DFT results

| Formula | Method | Remark | Harmonic free energy of adsorption at 10 Pa (200 °C) [eV] | Harmonic free energy of adsorption at 10 Pa (300 °C) [eV] | Harmonic free energy of adsorption at 10 Pa (400 °C) [eV] |
|---|---|---|---|---|---|
| AlH3 adsorbed on the Mo(110) surface | RPBE//rev-vdW-DF2 | the same calculation in rev-vdW-DF2 missed its lab check on binding energies; some starts fell apart, so it may be short-lived | -1.52 | -1.28 | -1.05 |
| cyclo[CH2CH2CH2CH2CH2CH2]* on Si-terminated tetragonal MoSi2(112) | optB88-vdW//rev-vdW-DF2 | the same calculation in rev-vdW-DF2 missed its lab check on binding energies | 0.55 | 0.77 | 0.99 |
| adsorbed cyclo[C(CH2CH3)(SiH3)CHCHCHCH] on the Ni-terminated δ-Ni2Si(100) surface (axes b < a < c) | optB88-vdW//rev-vdW-DF2 | the same calculation in rev-vdW-DF2 missed its lab check on binding energies | -1.36 | -1.03 | -0.72 |
| Al(CH3CH(CH2)CH3)2Cl adsorbed on Al-terminated γ-TiAl(110) | rev-vdW-DF2 | this method missed its lab check on binding energies; some starts fell apart, so it may be short-lived | -0.06 | 0.24 | 0.54 |
| H2 adsorbed on the Al/Sc termination of Al3Sc(111) | optB88-vdW//rev-vdW-DF2 | the same calculation in rev-vdW-DF2 missed its lab check on binding energies | 0.67 | 0.85 | 1.03 |
| CH3CCH adsorbed on the Ru(0001) surface | r2SCAN+rVV10//rev-vdW-DF2 | the same calculation in rev-vdW-DF2 missed its lab check on binding energies | -2.13 | -1.87 | -1.61 |
| CH3N(CH3)CH2CH2NCH2 adsorbed on the Ni/Si termination of NiSi(111) | r2SCAN+rVV10//rev-vdW-DF2 | the same calculation in rev-vdW-DF2 missed its lab check on binding energies | -1.58 | -1.24 | -0.92 |
| WO2Br2 adsorbed on the W(110) surface | RPBE//rev-vdW-DF2 | the same calculation in rev-vdW-DF2 missed its lab check on binding energies; a bond is so stretched that an adsorbate may be little more than its pieces | -1.51 | -1.22 | -0.93 |